Computed values

* HfZr2Rh6Ga3 in Immm: DFT-r2SCAN density of states within about 0.4 eV of the Fermi level 0.290 states/eV per atom, highest zone-centre vibration of the computed cell 225.2 cm⁻¹, energy of mixing from HfRh2Ga and ZrRh2Ga in the I4/mmm structure -0.135 meV/atom
* In$_{2}$Ga$_{5}$P$_{7}$ in R3m: HSEsol calculated smallest direct gap 1.728 eV, hole mass (harmonic mean over directions) 0.317 m_e
* InTaO4 in C2/m, +0.75% uniaxial strain along [010]: DFT-PBEsol energy relative to the unstrained cell 0.550 meV/atom, uniaxial stress, positive in tension 1.645 GPa
* Mg$_{2}$Zn$_{2}$S$_{3}$Te in R3m, (0001) plane strained biaxially by +0.75%: PBEsol+D3(BJ) energy relative to the unstrained cell 0.844 meV/atom, mean in-plane stress, positive in tension 0.834 GPa